Within r2SCAN+rVV10, Hg2SbPO4I2 in Pm (remark: doubtful) is found to have a directionally averaged hole effective mass (harmonic mean) of 1.137 mₑ.
trigonal TiSn2S2Se4 in P3m1 was studied in r2SCAN+D3(BJ), where its directionally averaged hole effective mass (harmonic mean) equals 0.903 mₑ.
Within r2SCAN+D3(BJ)-ATM, LuCdPO in R-3m is found to have a directionally averaged hole effective mass (harmonic mean) of 0.422 mₑ.
Within DFT-r2SCAN, Rb2Na2ZrS3Se in P1 (remark: doubtful) is found to have a directionally averaged hole effective mass (harmonic mean) of 3.360 mₑ.
monoclinic Ga3AlP2Sb2 in C2 was studied in DFT-PBEsol, where its directionally averaged hole effective mass (harmonic mean) equals 0.167 mₑ, its modulus of rigidity (Hill average) equals 39.46 GPa, its VRH-averaged elastic modulus E equals 98.88 GPa, its highest Γ-point phonon frequency of the simulation cell equals 419.8 cm⁻¹, its E_mix (ref. Al2PSb and Ga2PSb, both I-42d) equals 2.695 meV atom⁻¹ and its Poisson's ratio (Hill) equals 0.253.
orthorhombic Zn2CdMgO4 in Pmm2 was studied in vdW-DF2 (remark: doubtful), where its directionally averaged hole effective mass (harmonic mean) equals 1.629 mₑ.
Within DFT-r2SCAN, tetragonal ZnSr2S2F2 in P-4m2 (remark: doubtful) is found to have a directionally averaged hole effective mass (harmonic mean) of 1.034 mₑ.
Within DFT (LDA), rhombohedral Ba2BN2I in R-3m (remark: doubtful) is found to have a directionally averaged hole effective mass (harmonic mean) of 1.652 mₑ.
monoclinic AcSr2NaTe3Se in Pm was studied in DFT-PBEsol, where its directionally averaged hole effective mass (harmonic mean) equals 0.483 mₑ, its modulus of rigidity (Hill average) equals 20.89 GPa, its VRH-averaged elastic modulus E equals 52.63 GPa, its highest Γ-point phonon frequency of the simulation cell equals 157.6 cm⁻¹, its E_mix (ref. NaSr2AcTe4 and NaSr2AcSe4, both P2/m) equals 4.087 meV atom⁻¹ and its Poisson's ratio (Hill) equals 0.260.
Within TASK, trigonal Cu2NaKSe2 in P-3m1 is found to have a directionally averaged hole effective mass (harmonic mean) of 0.308 mₑ.
orthorhombic TiAg2Na2Se4 in C222 was studied in r2SCAN+rVV10, where its directionally averaged hole effective mass (harmonic mean) equals 0.654 mₑ.
orthorhombic AuNa4Br3 in Cmmm was studied in DFT-PBEsol, where its directionally averaged hole effective mass (harmonic mean) equals 0.748 mₑ, its modulus of rigidity (Hill average) equals 11.01 GPa, its VRH-averaged elastic modulus E equals 28.19 GPa, its Poisson's ratio (Hill) equals 0.280 and its polycrystalline longitudinal elastic wave velocity v_l equals 2.927 km/s.
Within DFT-PBEsol, rhombohedral CaLi4Sb2 in R-3m is found to have a directionally averaged hole effective mass (harmonic mean) of 0.266 mₑ, a modulus of rigidity (Hill average) of 28.04 GPa, a VRH-averaged elastic modulus E of 65.78 GPa, an elastic stiffness constant C11 of 83.43 GPa and an elastic stiffness constant C12 of 13.74 GPa.
monoclinic BiNa2SbSe4 in P2/m was studied in LMBJ (remark: doubtful), where its directionally averaged hole effective mass (harmonic mean) equals 1.002 mₑ.
Within DFT-PBEsol, In2SSe2 in I41md is found to have a directionally averaged hole effective mass (harmonic mean) of 0.426 mₑ, a modulus of rigidity (Hill average) of 7.82 GPa, a VRH-averaged elastic modulus E of 20.47 GPa, an elastic stiffness constant C11 of 43.80 GPa and an elastic stiffness constant C12 of 8.42 GPa.
monoclinic Sr3Ba3P3ICl2 in Cm was studied in DFT-PBEsol (remark: doubtful: two programs disagree under PBEsol), where its directionally averaged hole effective mass (harmonic mean) equals 1.968 mₑ.
Within rSCAN, CsRbLi2Br2Cl2 in Amm2 (remark: doubtful) is found to have a directionally averaged hole effective mass (harmonic mean) of 2.475 mₑ.
triclinic Tl2MgCaBr5Cl in P1 was studied in DFT-PBEsol (remark: doubtful), where its directionally averaged hole effective mass (harmonic mean) equals 1.637 mₑ.
Within DFT-r2SCAN, rhombohedral Al3YO6 in R-3 is found to have a directionally averaged hole effective mass (harmonic mean) of 1.393 mₑ and a highest Γ-point phonon frequency of the simulation cell of 723.4 cm⁻¹.
Within DFT (LDA), tetragonal HfBa4Ge3O12 in P4/mmm (remark: doubtful) is found to have a directionally averaged hole effective mass (harmonic mean) of 1.137 mₑ.
Within WC, Sc2GaAlN4 in P4/mmm is found to have a directionally averaged hole effective mass (harmonic mean) of 0.260 mₑ.
Within mBJ, rhombohedral LiSbTe2 in R-3m is found to have a directionally averaged hole effective mass (harmonic mean) of 0.608 mₑ.
rhombohedral Mg4BeSSe4 in R3m was studied in DFT-r2SCAN, where its directionally averaged hole effective mass (harmonic mean) equals 0.688 mₑ.
orthorhombic HgMg3S2Se2 in Pmm2 was studied in HSEsol+SOC (remark: doubtful), where its directionally averaged hole effective mass (harmonic mean) equals 0.720 mₑ.
Within HSEsol, orthorhombic Ga2Al3P3Se3 in Pmm2 is found to have a directionally averaged hole effective mass (harmonic mean) of 0.716 mₑ, a modulus of rigidity (Hill average) of 34.71 GPa, a VRH-averaged elastic modulus E of 87.58 GPa, a highest Γ-point phonon frequency of the simulation cell of 462.7 cm⁻¹, an E_mix (ref. Ga5P3Se3 and Al5P3Se3, both Pmm2) of -8.349 meV atom⁻¹ and a Poisson's ratio (Hill) of 0.262.
Within WC, Mg2ZnCd3Se3Te3 in Cm is found to have a directionally averaged hole effective mass (harmonic mean) of 0.206 mₑ.
Within DFT (LDA), rhombohedral Al3Ga2P2Sb3 in R3m (remark: doubtful: the gap is so narrow that the bands may be inverted) is found to have a directionally averaged hole effective mass (harmonic mean) of 0.141 mₑ.
monoclinic NbTaLa2S8 in C2 was studied in DFT-r2SCAN (remark: doubtful), where its directionally averaged hole effective mass (harmonic mean) equals 0.511 mₑ.
monoclinic Ca2Ba2IBr7 in Cm was studied in rVV10, where its directionally averaged hole effective mass (harmonic mean) equals 1.094 mₑ, its modulus of rigidity (Hill average) equals 6.50 GPa, its VRH-averaged elastic modulus E equals 16.96 GPa and its Poisson's ratio (Hill) equals 0.304.
hexagonal SrHOI in P63mc was studied in r2SCAN+D3(BJ), where its directionally averaged hole effective mass (harmonic mean) equals 0.873 mₑ.
tetragonal MgKRbGeO4 in I-4 was studied in DFT-PBEsol, where its directionally averaged hole effective mass (harmonic mean) equals 2.738 mₑ, its modulus of rigidity (Hill average) equals 20.52 GPa, its VRH-averaged elastic modulus E equals 55.00 GPa, its elastic stiffness constant C11 equals 120.3 GPa, its elastic stiffness constant C12 equals 28.16 GPa and its elastic stiffness constant C13 equals 49.14 GPa.
Within r2SCAN+D3(BJ)-ATM, tetragonal MgNaAsO4 in I-4 (remark: doubtful) is found to have a directionally averaged hole effective mass (harmonic mean) of 5.831 mₑ.